Simulation summary

Ca2 Mg2 Na1 O12 V3 [#142]; HSE; magnetic moment 0.00 μ_B/atom